DFT results

compound & space group & system & functional & remark & work function [eV] & experimental value \\
\hline
W2MoN3 & P-62m & (10-10) surface, 4.3 Å film & PBE & - & 4.48 & - \\
titanium phosphide (TiP) & P6₃/mmc & (112̄0) facet, slab thickness = 3.5 Å & LDA & - & 5.26 & - \\
WIrO₄(010) slab & Cmmm & slab thickness = 13.5 Å & PBE & - & 4.90 & - \\
nickel monosilicide (NiSi) & Pmmn & (001) facet, slab thickness = 4.7 Å & PBE & - & 4.51 & NiSi (Pnma): work function = 4.82 eV \\
gallium arsenide (GaAs) & P6₃/mmc & (112̄0) facet, slab thickness = 7.5 Å & PBE & - & 5.28 & GaAs (zincblende, F-43m): work function = 4.71 eV \\
Hf2TiC3 & Cmmm & (010) surface, 6.8 Å film & r2SCAN+rVV10 & - & 4.21 & - \\
rock-salt NbC & Fm-3m & (001) surface, 8.9 Å film & PBEsol & - & 3.66 & NbC (Fm-3m): work function = 3.8 eV \\
orthorhombic platinum silicide(100) slab & - & slab thickness = 8.4 Å & optB88-vdW & - & 4.99 & PtSi (Pnma): work function = 4.97 eV \\
Hf₂Ag(001) slab & I4/mmm & slab thickness = 17.7 Å & r2SCAN & - & 3.89 & - \\
Cu2Ni3Sn2 & C2/m & (001) surface, 14.5 Å film & PBE & - & 4.22 & - \\
NbP & I41md & (110) surface, 4.7 Å film & LDA & - & 4.93 & - \\
Co₂NiSi₆(101̄0) slab & P3̄m1 & slab thickness = 13.1 Å & PBE & - & 4.72 & - \\
ZrTiSe₂Te₂ & - & 2D form & LDA & doubtful & 5.16 & - \\
V₃B₂(100) slab & P4/mbm & slab thickness = 11.4 Å & r2SCAN & - & 4.09 & - \\
MnP-type palladium monosilicide(010) slab & Pnma & slab thickness = 5.2 Å & PBEsol & - & 4.64 & - \\
Ni₂AuInBi(112̄0) slab & P3m1 & slab thickness = 4.4 Å & PBEsol & - & 4.51 & - \\
LuNi4P2 & P42/mnm & (001) surface, 8.9 Å film & r2SCAN & - & 4.34 & - \\
antimony (Sb) & - & (0001) slab, about 15 Å thick, with tin in place of the outermost antimony & LDA & doubtful & 4.80 & - \\
ZrV₂CN₂(112̄0) slab & P3m1 & slab thickness = 7.6 Å & r2SCAN & - & 3.30 & - \\
TaSeS & - & 2D form & PBEsol & - & 5.69 & - \\
nickel (Ni) & - & (111) slab, ≈10-Å-thick layer & PBEsol & - & 5.23 & - \\
IrCuAl₂ & - & (110) slab, ≈8-Å-thick layer & PBE & - & 4.76 & - \\
PdCd₃(111) slab & Pm3̄m & slab thickness = 7.2 Å & PBE & doubtful: the k-mesh, or the interpolation on it, may be too coarse & 4.31 & - \\
TaPbSe₂(112̄0) slab & P6̄m2 & slab thickness = 3.5 Å & PBE & - & 4.46 & - \\
TaNbFe₄Al₂(112̄0) slab & R3̄m & slab thickness = 6.3 Å & PBE & doubtful & 4.59 & - \\
cobalt disilicide (CoSi₂) & - & (111) slab, about 9 Å thick, with copper in place of the outermost silicon & PBEsol & - & 4.47 & - \\
ZrVS₂Se₂ & Pm & 2D form, 2 layers thick & vdW-DF2 & - & 5.75 & - \\
V2F3Br3 & - & sheet & r2SCAN & doubtful & 6.15 & - \\
Li2AgSn2 & - & (001) film, about 10 Å thick (on the ordered crystal's own axes) & LDA & - & 4.12 & - \\
Si2CGe & P3m1 & (11-20) surface, 5.1 Å film & PBEsol & - & 4.84 & - \\
TiPdSi2 & Pmc21 & (010) surface, 9.5 Å film & r2SCAN & - & 4.70 & - \\
1T-palladium ditelluride(101̄0) slab & - & slab thickness = 10.6 Å & PBE & - & 4.83 & - \\